Calculated properties

1. Co1 Ge4 Ni1 Pd2 (space group Pm), at a pressure of 3 GPa: LDA d_max from Co to its first coordination shell 2.887 Å, (V − V_0)/V_0 -1.735 %
2. Co2 Ir1 Ru1 (space group C2/m), +1.6% uniaxial deformation along [010]: PBE d_max from Co to its first coordination shell 2.680 Å, average transverse strain -0.368 %
3. Co1 Ge1 Ni7 Si3 (space group Pm), -1.2% uniaxial deformation along [001]: PBEsol d_max from Co to its first coordination shell 2.717 Å, average transverse strain 0.428 %
4. Co1 Fe1 Ni4 Pt2 (space group Pmmm), (001)-plane biaxial strain: -1.6%: LDA d_max from Co to its first coordination shell 2.531 Å, out-of-plane strain ε_⊥ for the (001) orientation 1.942 %